{"compound": "BiCdPuO6 (bismuth cadmium plutonium oxide)", "space_group": "P-31c", "method": "r2SCAN+U", "mean Bader charge (Bi) [e]": 2.01, "mean Bader charge (Cd) [e]": 1.42, "mean Bader charge (Pu) [e]": 2.72, "mean Bader charge (O) [e]": -1.03}